Computed values

YAlN2 (space group Pna21, no. 33), (010)-oriented surface, 7.0 Å thick
functional: optB88-vdW
CBM depth below vacuum: 2.2 eV

CaWO4 (space group C2/c, no. 15), substitutional magnesium impurity at the calcium site, substitution level 1/4
functional: BEEF-vdW
substitutional energy: 2.4 eV

Nb13Pd3 (space group Amm2, no. 38), substitutional molybdenum impurity at the niobium site (site 5 of 7), substitution level 1/26
functional: WC
near-Fermi-level density of states (DOS, window half-width ≈ 0.4 eV): 0.908 states/eV per atom

Ti6Pb2O (space group P-3m1, no. 164), substitutional bismuth impurity at the lead site, substitution level 1/6
functional: SevenNet-l3i5 (machine-learned potential)
substitutional energy: 0.0 eV

ScCu2O4 (space group C2/c), Mg substituting for Sc, 1 in 4
functional: PBEsol+DMFT
long-time d-shell moment in the paramagnet (maximum over sites): 0.537 Bohr magnetons
largest unscreened (instantaneous) d-shell local moment: 0.879 Bohr magnetons

Fe5CoNi4 (space group P4/mmm)
functional: MEAM (force field)
lowest optical-branch frequency at the BZ center (negative for an imaginary mode): 54.82 cm-1

hcp Al, (10-11)-oriented surface, 10.9 Å thick
functional: GGA-PBEsol
surface formation energy: 1.0 J m-2
expt.: Al (Fm-3m): mean surface energy = 1.14 J/m² (in ultra high vacuum or helium)

Bi3SbGe2O10 (space group P1, no. 1)
functional: evGW@r2SCAN
calculated energy gap: 4.1 eV

LaPdAuAg (space group R3m, no. 160)
functional: r²SCAN
E_form: -0.6 eV per atom

Co4Pt5Ni (space group P4/mmm, no. 123)
functional: GGA-PBEsol
near-Fermi-level density of states (DOS, window half-width ≈ 0.2 eV): 1.102 states/eV per atom
DOS spin polarization near E_F: -56.00 %
Hill shear modulus: 124.6 GPa
modulus of elasticity (Hill average): 321.1 GPa
C11: 468.3 GPa
C12: 119.3 GPa

Ti4Si2CN (space group P-3m1, no. 164), neutral missing nitrogen atom, 32-site supercell, all Δμ = 0 relative to the elemental phases
functional: PET-OMat-S (machine-learned potential)
formation energy E_f: 4.1 eV

K2TlInO4 (space group P2/m, no. 10), substitutional cadmium impurity at the thallium site, substitution level 1/6
functional: PET-OMat-S (machine-learned potential)
substitutional energy: 0.2 eV

Yb2O2S (space group P-3m1, no. 164)
functional: GGA-PBEsol
atomic volume: 15 Å³/atom

ScAuZnAl (space group F-43m, no. 216), (110)-oriented surface, 9.1 Å thick
functional: HSE
work function φ: 4.1 eV

benitoite-type BaSi4O9
functional: HSE
E_form: -3.0 eV per atom

MgHf2S4 (space group C2/m, no. 12), (001)-oriented surface, 5.5 Å thick
functional: HSE12s
remark: doubtful: it includes the strain energy of another functional's geometry
surface formation energy: 1.7 J m-2

Ca2SnTe3 (space group P-3m1), (11-20) surface, 8.9 Å film
functional: GGA-PBEsol
E_vac − E_VBM: 4.4 eV

HfTiSe3Te (space group P21/m), neutral Se interstitial, 24-atom cell
functional: r2SCAN+D3(BJ)
maximum displacement of a host atom from its unrelaxed position: 1.166 Å

Ag2CrGaF8 (space group Cmmm, no. 65), neutral missing fluorine atom (next to 1 Ga), simulation box of 24 atoms
functional: r²SCAN
maximum displacement of a host atom from its unrelaxed position: 0.282 Å

Cu3IrIn8 (space group Pm-3m, no. 221)
functional: PET-MAD-S 1.6 (machine-learned potential)
Hill shear modulus: 29.70 GPa
modulus of elasticity (Hill average): 78.82 GPa
frequency of the highest optical mode at Γ in the computed cell: 167.1 cm-1
mixing enthalpy with respect to Fm-3m IrIn2 and Fm-3m CuIn2: -17.85 meV per atom
Poisson's ratio (Voigt–Reuss–Hill average): 0.327
longitudinal sound speed in the polycrystalline material: 3.668 km s⁻¹

Pd2AgGa (space group P4/mmm, no. 123)
functional: r²SCAN
near-Fermi-level density of states (DOS, window half-width ≈ 0.2 eV): 0.280 states/eV per atom
average electron speed at the Fermi level: 8.879 10⁵ m/s

Zn2CdTe3 (space group Cmc21, no. 36), (100)-oriented surface, 13.1 Å thick
functional: CHGNet 0.3.0 (machine-learned potential)
surface formation energy: 0.1 J m-2

VNiSi (space group Pnma, no. 62), (100)-oriented surface, 8.9 Å thick
functional: GGA-PBEsol
remark: doubtful: the cells may be in different spin or electronic states, so their differences needn't come from the stated change
net magnetization: 0.2 Bohr magnetons per atom

Ba2MgSbO6 (space group Fm-3m, no. 225), neutral nitrogen interstitial defect, simulation box of 30 atoms
functional: mBEEF
near-Fermi-level density of states (DOS, window half-width ≈ 0.4 eV): 0.108 states/eV per atom